Compound  Symmetry  Theory  Lowest ω_opt(Γ) (< 0 if imaginary) [cm^-1]
PdNi₅  Cmmm  r2SCAN meta-GGA  151.5